formula & space group & system & functional & remark & highest zone-center phonon frequency [cm-1] \\
\hline
trigonal yttrium zirconium nitride (Y$_2$ZrN$_3$) & P$\bar{3}$m1, No. 164 & - & HSE12s & without LO-TO splitting & 528 \\
tetragonal rubidium thallium chloride (Rb$_3$TlCl$_4$) & I4/mmm, No. 139 & - & r2SCAN & without LO-TO splitting & 131 \\
YSc2GaN4 & Pmm2 & on the lattice of YIn2GaN4 & r2SCAN & without LO-TO splitting & 609 \\
triclinic HgGaAlSeTe$_3$ & P1, No. 1 & - & PBEsol & without LO-TO splitting & 341 \\
tetragonal intermetallic PdCu$_4$ & I4/m, No. 87 & +2.25% strain applied along the [001] axis & MEAM (force field) & without LO-TO splitting & 210 \\
monoclinic lead cadmium tin selenide (PbCdSn$_2$Se$_4$) & P2/m, No. 10 & (001) biaxial strain, ε = +1.6% & LDA & without LO-TO splitting & 152 \\
tetragonal calcium scandium selenide (CaSc$_2$Se$_4$) & I422, No. 97 & - & PBEsol & without LO-TO splitting & 318 \\
rhombohedral titanium hafnium carbide (Ti$_2$Hf$_5$C$_7$) & R3m, No. 160 & - & PBEsol & without LO-TO splitting & 726 \\
monoclinic lanthanum yttrium molybdenum nitride (LaYMo$_2$N$_6$) & Pm, No. 6 & +2.4% strain applied along the [001] axis & r2SCAN & without LO-TO splitting & 941 \\
triclinic Se$_5$S$_3$ & P1, No. 1 & under 8 GPa & r2SCAN+D3(BJ) & without LO-TO splitting & 422 \\
Cu6SnMoSe4S4 & Imm2 & - & PBEsol & without LO-TO splitting & 429 \\
VIr & Pm-3m & - & WC & without LO-TO splitting & 171 \\
rhombohedral Ca$_2$TlIO$_6$ & R3, No. 146 & - & AM05 & without LO-TO splitting & 592 \\
trigonal silver chromium oxide (Ag$_2$CrO$_2$) & P$\bar{3}$m1, No. 164 & - & BLYP & without LO-TO splitting & 533 \\
LaAu2Pt3 & Cmmm & - & PBEsol & without LO-TO splitting & 220 \\
YRhInAl4 & P4/mmm & - & PBEsol & without LO-TO splitting & 367 \\